third transition state in the aqueous cleavage of the Ta-N bond of TaO(OH)2-NHTaO(OH)2 (a cluster model of the oxidised surface of a nitride of Ta) by HO2⁻ (keeping its O-O bond), 3 further explicit waters, etchant at 1 mol/L, a path on which the metal first binds the new group; at this point: H transfer by ωB97M-V/SMD//B3LYP-D4 -> Ta(central)–N(leaving) Wiberg index 0.46, IAO partial charge of the central Ta 1.94 e, IAO charge on the leaving N -0.97 e